Crystal  Space group  Case  Method  Remark  E_vac − E_F [eV]
Ga2Pd2LaBa (11-20)  P-3m1, #164  4.5 Å film  BEEF-vdW  -  3.31
Pt2Co (10-10)  P-62m, #189  6.3 Å film  HISS  doubtful  5.00
AlZn2PdPt2Ti3 (010)  Amm2, #38  12.8 Å film  r²SCAN+SOC  -  4.50
Pd8Nb  -  (100) film, about 8 Å thick ({110} on the underlying cubic axes), with Ag for the outermost Pd  GGA-PBEsol  -  4.51
L12 Ir3Ta (311)  -  5.9 Å film  GGA-PBEsol  -  4.75
NaRhF6  Fm-3m  (001) surface, 4.2 Å film  GGA-PBEsol  -  7.42
CuPdZrMg (110)  F-43m, #216  11.3 Å film  mBEEF  -  3.78
Ni3Ir2 (10-11)  R-3m, #166  6.8 Å film  GGA-PBEsol  -  5.08
Ni8Ti (100)  I4/mmm, #139  3.7 Å film  GGA-PBEsol  -  4.71
CuIr2Sc3 (110)  P4/mmm, #123  6.7 Å film  HSE03+SOC  -  3.94
GaPtZr4 (101)  P4/mcc, #124  6.3 Å film  GGA-PBEsol  -  3.79
Ti4Al  Imma  (100) surface, 6.6 Å film  GGA-PBEsol  -  4.30
NbAlCN (11-20)  P3m1, #156  9.7 Å film  r²SCAN  -  3.64
2H-NbTe2  P6_3/mmc, #194  sheet, 1 layer  BEEF-vdW  -  5.25
Ni2PdPt (11-20)  R3m, #160  6.7 Å film  r²SCAN  -  4.71
RhSbSe4  -  As-for-Se substitution (next to 1 Rh and 2 Sb) in a sheet, 1 in 24  WC  -  5.55
IrRu2O6  -  (0001) film, about 8 Å thick ({111} on the underlying cubic axes)  GGA-PBEsol  -  5.36
Sn2Ni3Sb (100)  Cmcm, #63  5.9 Å film  HISS  doubtful  4.55
Ca2RhAl3  P63/mmc  (10-10) surface, 4.8 Å film  GGA-PBEsol  -  2.96
CaRu4Sn6  I-42m  (001) surface, 14.7 Å film  r²SCAN+SOC  -  4.66
Ti3TaRu2  P4/mmm  (110) surface, 8.6 Å film  GGA-PBEsol  -  4.47
SnAuGd (10-10)  P6_3mc, #186  4.0 Å film  HSE  -  4.38
NiCoRhIr (11-20)  R3m, #160  5.3 Å film  GGA-PBEsol  -  4.88
AuPtLaSi2  -  (100) film, about 11 Å thick (on the ordered crystal's own axes), with Cu for the outermost Au  HSE  -  4.00
Ga3MnCa3Ge2 (10-10)  P-62m, #189  6.0 Å film  HSE  -  3.26
Hf2ZrTiN2  Amm2  (010) surface, 7.5 Å film  HSE  -  3.60
Zr4N  Cmce  (110) surface, 11.1 Å film  r²SCAN  -  3.02
Ta2Pd3  I4/mmm  (110) surface, 6.0 Å film  r²SCAN+SOC  -  4.43
YPd2Si2  I4/mmm  (100) surface, 12.3 Å film  GGA-PBEsol  -  4.38
NbCuAl  I4mm  (110) surface, 4.1 Å film  r²SCAN+SOC  -  4.46
Ni2GeSi (001)  P2_1/m, #11  17.0 Å film  LDA  -  4.42
Sc5YP6 (010)  C2/m, #12  11.3 Å film  r²SCAN  -  4.30